* monoclinic BaMo3O10 in P21/c: an optimally tuned hybrid (PBE-based) SR exact-exchange weight from optimal tuning 20.3 %, spread of the Wannier function used for tuning 1.17 Å²
* natrotantite (Na2Ta4O11): an optimally tuned hybrid (PBE-based) SR exact-exchange weight from optimal tuning 25.9 %, spread of the Wannier function used for tuning 1.11 Å²
* monoclinic InSbS2 in P21/m: an optimally tuned hybrid (PBE-based) SR exact-exchange weight from optimal tuning 23.5 %, spread of the Wannier function used for tuning 5.48 Å²
* trigonal ordered Ge0.5Si0.5O2 in P3121: an optimally tuned hybrid (PBE-based) SR exact-exchange weight from optimal tuning 34.9 %, spread of the Wannier function used for tuning 1.43 Å²
* rhombohedral Ba3La4O9 in R3: an optimally tuned hybrid (PBE-based) SR exact-exchange weight from optimal tuning 23.4 %, spread of the Wannier function used for tuning 1.70 Å²
* orthorhombic Rb2AgTaS4 in Fddd: an optimally tuned hybrid (PBE-based) SR exact-exchange weight from optimal tuning 29.4 %, spread of the Wannier function used for tuning 2.25 Å²